Simulation summary

Task: estimate the PBE result for ScFeGe (P6̄2m) (ferromagnetic (0001) planes stacked antiferromagnetically).
Answer: volume 16.2 Å³ per atom

Q: What does PBE+D3(BJ) give for MoSTe (P3̄m1) ((0001)-plane biaxial strain: -0.8%) (remark: doubtful: the gap is so narrow that the bands may be crossed or inverted)?
A: The calculated smallest valence-to-conduction band gap at the same k-point is 1.305 eV.